First-principles data

amorphous InGaZnO_x (In/Ga/Zn molar ratio 2/1/3), O atom (of a hydroxyl; neighbours Ga at 1.94 Å (which has 4 O), Zn at 2.03 Å (4 O), Zn at 2.28 Å (5 O); H at 0.986 Å; 0.99 Å from the defect) at interstitial H (charge -1; as a hydroxyl; nearest metals Zn at 2.4 Å, Ga at 2.4 Å, Zn at 2.4 Å, Zn at 2.7 Å and Ga at 3.1 Å) / LAK on r2SCAN geometries (remark: such values missed their lab check; a learned potential made the glass; it may ionize in a larger cell; metals trap two of the electrons, and in HSE06 such forms are almost never as stable as charge +1) / ¹⁷O quadrupole coupling C_Q (eQV_zz/h): -5.41 MHz / asymmetry parameter η of the electric field gradient tensor: 0.43
InGaZnO₄ (amorphous, low density, 4.75 g/cm³), O atom (bonded to 1 In, 1 Ga and 1 Zn; 3.67 Å from the defect) at interstitial H (charge +1; as a hydroxyl; nearest metals Ga at 2.4 Å, Zn at 2.6 Å, In at 2.7 Å, Ga at 3.2 Å and Zn at 3.3 Å) / HSE06 on r2SCAN geometries (remark: such values missed their lab check; a learned potential made the glass; includes a lasting rearrangement of the glass) / ¹⁷O quadrupole coupling C_Q (eQV_zz/h): 4.62 MHz
amorphous indium-zinc oxide (1:5 In:Zn), O atom (bonded to 1 In and 3 Zn; 2.91 Å from the defect) at an O vacancy holding one H (charge -1; as H on metal; the missing O was bonded to 1 In and 3 Zn; nearest metals Zn at 1.6 Å, Zn at 1.9 Å, In at 2.1 Å, Zn at 2.5 Å and Zn at 3.1 Å) / LAK on r2SCAN geometries (remark: such values missed their lab check; a learned potential made the glass; it may ionize in a larger cell; metals trap two of the electrons, and in HSE06 such forms are almost never as stable as charge +1) / ¹⁷O quadrupole coupling C_Q (eQV_zz/h): 2.47 MHz
amorphous InGaZnO_x (In/Ga/Zn molar ratio 10/1/1), O atom (bonded to 2 In and 1 Ga; to 3 In and 1 Ga without the defect; 3.21 Å from the defect) at an O vacancy holding two H (charge +2; as one H on metal and a hydroxyl; the missing O was bonded to 2 Ga and 1 Zn; nearest metals Ga at 1.8 Å, Zn at 1.9 Å, Ga at 2.8 Å, Ga at 3.2 Å and In at 3.5 Å) / HSE06 on r2SCAN geometries (remark: such values missed their lab check; a learned potential made the glass) / ¹⁷O quadrupole coupling C_Q (eQV_zz/h): 4.72 MHz
amorphous Ga-Zn oxide (Ga:Zn = 5:1), O atom (bonded to 3 Ga; 3.99 Å from the defect) at interstitial H (charge -1; as a hydroxyl; nearest metals Ga at 2.3 Å, Ga at 2.3 Å, Zn at 3.0 Å, Ga at 3.0 Å and Ga at 3.1 Å) / r2SCAN meta-GGA (remark: such values missed their lab check; a learned potential made the glass; the structure isn't a minimum in HSE06; metals trap two of the electrons) / ¹⁷O quadrupole coupling C_Q (eQV_zz/h): 4.07 MHz / asymmetry parameter η of the electric field gradient tensor: 0.59
amorphous In-Ga-Zn oxide (In:Ga:Zn = 1:4:1), O atom (neighbours Ga at 1.84 Å (which has 4 O), Ga at 1.87 Å (4 O), Ga at 1.88 Å (4 O); 2.55 Å from the defect) at an O vacancy (charge 0; the missing O was bonded to 3 Ga; nearest metals Ga at 1.4 Å, Ga at 1.7 Å, Ga at 2.4 Å, Ga at 3.5 Å and In at 3.6 Å) / LAK on r2SCAN geometries (remark: such values missed their lab check; a learned potential made the glass) / ¹⁷O quadrupole coupling C_Q (eQV_zz/h): 5.28 MHz / asymmetry parameter η of the electric field gradient tensor: 0.30
amorphous InGaZnO_x (In/Ga/Zn molar ratio 3/2/1), O atom (bonded to 3 In and 1 Ga; 2.79 Å from the defect) at an O vacancy holding one H (charge +1; as H on metal; the missing O was bonded to 2 In and 1 Ga; nearest metals In at 1.9 Å, In at 2.1 Å, Ga at 2.7 Å, Ga at 3.1 Å and Ga at 3.4 Å) / HSE06 on r2SCAN geometries (remark: such values missed their lab check; a learned potential made the glass) / ¹⁷O quadrupole coupling C_Q (eQV_zz/h): -1.54 MHz
amorphous gallium-zinc oxide (1:1 Ga:Zn), O atom (bonded to 1 Ga and 3 Zn; 2.95 Å from the defect) at interstitial H (charge +1; as a hydroxyl; nearest metals Ga at 2.4 Å, Zn at 2.5 Å, Ga at 2.6 Å, Zn at 3.1 Å and Zn at 3.1 Å) / HSE06 on r2SCAN geometries (remark: such values missed their lab check; a learned potential made the glass; includes a lasting rearrangement of the glass) / ¹⁷O quadrupole coupling C_Q (eQV_zz/h): 1.96 MHz
amorphous indium-gallium oxide (1:1 In:Ga), O atom (bonded to 2 In and 1 Ga; 3.68 Å from the defect) at an O vacancy with one H 3.0 Å away (charge +1; as H on metal; the missing O was bonded to 2 In and 2 Ga; the metals nearest to the vacant site are In at 2.2 Å, Ga at 2.4 Å, Ga at 2.4 Å, In at 2.8 Å and Ga at 3.4 Å) / HSE06 on r2SCAN geometries (remark: such values missed their lab check; a learned potential made the glass) / ¹⁷O quadrupole coupling C_Q (eQV_zz/h): 4.83 MHz
amorphous indium-zinc oxide (1:1 In:Zn), O atom (bonded to 2 In and 2 Zn; 3.20 Å from the defect) at an O vacancy with one H 4.6 Å away (charge -1; as H on metal; the missing O was bonded to 3 In and 1 Zn; the metals nearest to the vacant site are In at 1.7 Å, In at 2.3 Å, In at 2.5 Å, In at 2.5 Å and Zn at 3.5 Å) / LAK on r2SCAN geometries (remark: such values missed their lab check; a learned potential made the glass; it may ionize in a larger cell; metals trap two of the electrons, and in HSE06 such forms are almost never as stable as charge +1; the sign means little, as η is near 1) / ¹⁷O quadrupole coupling C_Q (eQV_zz/h): -1.76 MHz
amorphous indium-gallium oxide (2:1 In:Ga), O atom (bonded to 2 In and 1 Ga; 2.74 Å from the defect) at an O vacancy holding two H (charge 0; as two H on metals; the missing O was bonded to 2 In and 2 Ga; nearest metals In at 1.9 Å, Ga at 2.1 Å, In at 2.1 Å, Ga at 2.9 Å and Ga at 3.4 Å) / r2SCAN meta-GGA (remark: such values missed their lab check; a learned potential made the glass; includes a lasting rearrangement of the glass) / ¹⁷O quadrupole coupling C_Q (eQV_zz/h): 2.96 MHz / asymmetry parameter η of the electric field gradient tensor: 0.81
amorphous InGaZnO_x (In/Ga/Zn molar ratio 3/1/1), O atom (bonded to 2 In and 1 Zn; 3.28 Å from the defect) at an O vacancy holding one H (charge +1; as H on metal; the missing O was bonded to 2 In and 2 Zn; nearest metals Zn at 1.9 Å, Zn at 1.9 Å, In at 2.1 Å, In at 2.5 Å and Zn at 3.7 Å) / HSE06 on r2SCAN geometries (remark: such values missed their lab check; a learned potential made the glass) / ¹⁷O quadrupole coupling C_Q (eQV_zz/h): 3.74 MHz
amorphous indium-gallium oxide (1:5 In:Ga), O atom (bonded to 1 In and 2 Ga; 2.94 Å from the defect) at an O vacancy (charge +2; the missing O was bonded to 3 Ga; nearest metals Ga at 1.6 Å, Ga at 2.4 Å, Ga at 3.1 Å, In at 3.3 Å and Ga at 3.6 Å) / HSE06 on r2SCAN geometries (remark: such values missed their lab check; a learned potential made the glass; includes a lasting rearrangement of the glass) / ¹⁷O quadrupole coupling C_Q (eQV_zz/h): 6.41 MHz
amorphous indium-zinc oxide (1:2 In:Zn), O atom (bonded to 3 In; 3.84 Å from the defect) at interstitial H (charge -1; as H on metal; nearest metals Zn at 1.7 Å, Zn at 2.0 Å, In at 2.0 Å, In at 2.8 Å and Zn at 3.3 Å) / HSE06 on r2SCAN geometries (remark: such values missed their lab check; a learned potential made the glass; it may ionize in a larger cell; usually not the lowest form at this charge) / ¹⁷O quadrupole coupling C_Q (eQV_zz/h): 5.41 MHz
amorphous In-Zn oxide (In:Zn = 5:1), O atom (bonded to 3 In and 1 Zn at 2.12 to 2.35 Å), defect-free, quenched sample 4 / LAK on r2SCAN geometries (remark: such values missed their lab check; a learned potential made the glass) / ¹⁷O quadrupole coupling C_Q (eQV_zz/h): -3.17 MHz
amorphous-phase In₂O₃, O atom (bonded to 4 In at 2.10 to 2.43 Å), defect-free, melt-quenched sample 5 / r2SCAN with semicore states (remark: such values missed their lab check; a learned potential made the glass) / ¹⁷O quadrupole coupling C_Q (eQV_zz/h): -2.84 MHz
amorphous Ga-Zn oxide (Ga:Zn = 2:1), O atom (bonded to 2 Ga and 1 Zn; 3.73 Å from the defect) at an O vacancy with one H 2.2 Å away (charge -1; as H on metal; the missing O was bonded to 2 Ga and 1 Zn; the metals nearest to the vacant site are Ga at 1.2 Å, Zn at 1.9 Å, Ga at 2.4 Å, Ga at 2.7 Å and Zn at 3.1 Å) / LAK on r2SCAN geometries (remark: such values missed their lab check; a learned potential made the glass; metals trap two of the electrons) / ¹⁷O quadrupole coupling C_Q (eQV_zz/h): 4.73 MHz
amorphous InGaZnO_x (In/Ga/Zn molar ratio 5/1/3), O atom (bonded to 3 In; to 4 In without the defect; 3.39 Å from the defect) at interstitial H (charge +1; as a hydroxyl; nearest metals Ga at 2.3 Å, In at 2.5 Å, Ga at 2.8 Å, In at 2.9 Å and Zn at 3.0 Å) / r2SCAN meta-GGA (remark: such values missed their lab check; a learned potential made the glass; includes a lasting rearrangement of the glass) / ¹⁷O quadrupole coupling C_Q (eQV_zz/h): 4.41 MHz / asymmetry parameter η of the electric field gradient tensor: 0.48
amorphous InGaZnO_x (In/Ga/Zn molar ratio 2/1/2), O atom (bonded to 3 In and 1 Zn; 3.92 Å from the defect) at an O vacancy (charge 0; the missing O was bonded to 2 Ga and 1 Zn; nearest metals Ga at 1.3 Å, Zn at 1.9 Å, Ga at 2.7 Å, Zn at 2.8 Å and In at 3.4 Å) / HSE06 on r2SCAN geometries (remark: such values missed their lab check; a learned potential made the glass; includes a lasting rearrangement of the glass) / ¹⁷O quadrupole coupling C_Q (eQV_zz/h): -2.16 MHz
amorphous indium-gallium oxide (1:2 In:Ga), O atom (bonded to 2 In and 1 Ga; to 3 In and 1 Ga without the defect; 2.79 Å from the defect) at an O vacancy (charge +2; the missing O was bonded to 2 In and 1 Ga; nearest metals In at 2.1 Å, Ga at 2.2 Å, In at 2.5 Å, In at 2.9 Å and In at 3.1 Å) / HSE06 on r2SCAN geometries (remark: such values missed their lab check; a learned potential made the glass; includes a lasting rearrangement of the glass) / ¹⁷O quadrupole coupling C_Q (eQV_zz/h): 4.09 MHz
amorphous In-Ga oxide (In:Ga = 3:1), O atom (bonded to 2 In and 1 Ga at 1.85 to 2.13 Å), defect-free, quenched sample 5 / LAK on r2SCAN geometries (remark: such values missed their lab check; a learned potential made the glass) / ¹⁷O quadrupole coupling C_Q (eQV_zz/h): 3.79 MHz
amorphous InGaZnO_x (In/Ga/Zn molar ratio 4/1/1), O atom (bonded to 4 In; 3.46 Å from the defect) at interstitial H (charge -1; as a hydroxyl; nearest metals Zn at 2.4 Å, In at 2.5 Å, Zn at 2.7 Å, In at 2.8 Å and In at 3.0 Å) / LAK on r2SCAN geometries (remark: such values missed their lab check; a learned potential made the glass; it may ionize in a larger cell; metals trap two of the electrons, and in HSE06 such forms are almost never as stable as charge +1; the sign means little, as η is near 1) / ¹⁷O quadrupole coupling C_Q (eQV_zz/h): -1.75 MHz
amorphous indium-zinc oxide (1:3 In:Zn), O atom (bonded to 2 In and 2 Zn; 2.57 Å from the defect) at an O vacancy holding one H (charge -1; as H on metal; the missing O was bonded to 1 In and 3 Zn; nearest metals In at 1.7 Å, Zn at 1.9 Å, Zn at 2.0 Å, Zn at 2.2 Å and Zn at 3.1 Å) / LAK on r2SCAN geometries (remark: such values missed their lab check; a learned potential made the glass; it may ionize in a larger cell; metals trap two of the electrons, and in HSE06 such forms are almost never as stable as charge +1) / ¹⁷O quadrupole coupling C_Q (eQV_zz/h): 2.89 MHz
amorphous indium-zinc oxide (2:1 In:Zn), O atom (neighbours In at 2.04 Å (which has 4 O), In at 2.11 Å (5 O), In at 2.30 Å (5 O), In at 2.35 Å (6 O); 2.62 Å from the defect) at an O vacancy holding one H (charge +1; as H on metal; the missing O was bonded to 3 In and 1 Zn; nearest metals In at 1.9 Å, In at 2.3 Å, In at 2.3 Å, Zn at 2.7 Å and In at 3.3 Å) / LAK on r2SCAN geometries (remark: such values missed their lab check; a learned potential made the glass) / ¹⁷O quadrupole coupling C_Q (eQV_zz/h): -1.69 MHz / asymmetry parameter η of the electric field gradient tensor: 0.78
amorphous In-Ga-Zn oxide (In:Ga:Zn = 2:3:1), O atom (bonded to 1 In and 2 Ga; to 2 In and 2 Ga without the defect; 2.22 Å from the defect) at an O vacancy holding two H (charge +2; as one H on metal and a hydroxyl; the missing O was bonded to 2 In and 2 Ga; nearest metals Ga at 1.9 Å, Ga at 2.4 Å, In at 2.5 Å, In at 3.0 Å and In at 3.4 Å) / LAK on r2SCAN geometries (remark: such values missed their lab check; a learned potential made the glass) / ¹⁷O quadrupole coupling C_Q (eQV_zz/h): 5.04 MHz
amorphous In-Ga-Zn oxide (In:Ga:Zn = 2:1:1), O atom (bonded to 4 In; 2.69 Å from the defect) at interstitial H (charge -1; as a hydroxyl; nearest metals Zn at 2.6 Å, In at 2.7 Å, In at 3.0 Å, In at 3.1 Å and In at 3.1 Å) / HSE06 on r2SCAN geometries (remark: such values missed their lab check; a learned potential made the glass; metals trap two of the electrons, and in HSE06 such forms are almost never as stable as charge +1; includes a lasting rearrangement of the glass) / ¹⁷O quadrupole coupling C_Q (eQV_zz/h): 3.36 MHz
amorphous InGaZnO_x (In/Ga/Zn molar ratio 1/3/6), O atom (bonded to 1 In, 1 Ga and 1 Zn; 2.74 Å from the defect) at an O vacancy holding two H (charge +2; as one H on metal and a hydroxyl; the missing O was bonded to 1 Ga and 3 Zn; nearest metals Ga at 1.6 Å, Zn at 2.1 Å, Zn at 2.1 Å, Zn at 2.6 Å and In at 3.4 Å) / HSE06 on r2SCAN geometries (remark: such values missed their lab check; a learned potential made the glass) / ¹⁷O quadrupole coupling C_Q (eQV_zz/h): 5.22 MHz